DFT results

Formula & Symmetry & System & Theory & Average strain perpendicular to the loading direction [%] \\
\hline
In4NAs3 & P3m1 & +1% uniaxial strain along [0001] & r²SCAN & -0.268 \\